| Formula | Functional | Remark | Result |
|---|---|---|---|
| bilayer with PbO on top of PtTeS | r2SCAN+rVV10 | unreliable, as it has next to no gap | binding energy E_b 16.6 meV/Å²; interlayer distance 3.20 Å; interface dipole (ID) -1.02 eV |
| Pca21 HfO2(110) on P4mm BaTiO3(110) | r2SCAN+rVV10 with HSE06 band edges | - | valence band offset E_v(film) − E_v(substrate) -0.0278 eV; conduction band offset E_c(film) − E_c(substrate) 2.73 eV |
| junction between AlAs1−xSbx (x = 0.9375) and GaSb (substrate: GaSb(001)) | HSE06 + SOC | - | conduction band offset E_c(second layer) − E_c(first layer) -0.419 eV; valence band offset E_v(first layer) − E_v(second layer) -0.493 eV; theoretical band gap of the first layer 1.50 eV; theoretical band gap of the second layer 0.589 eV |
| Cu2Sb-type AlGeMn | r2SCAN | - | epitaxial strain on silicon (001) at the optimal symmetry-conserving lattice match 0.2 %; minimum matching area on Si(001) within 2% lattice mismatch 15 Å²; misfit strain ε on Si(001) (optimal simple match with symmetry preserved) 0.2 %; lattice mismatch strain with Si(001) at the best simple match 0.2 % |